Simulation summary

formula, space group, theory, lowest optical phonon at the zone centre (negative if imaginary) [cm⁻¹]
SrTaNb2O6, "Amm2, orthorhombic", SevenNet-l3i5 (machine-learned potential), -48.76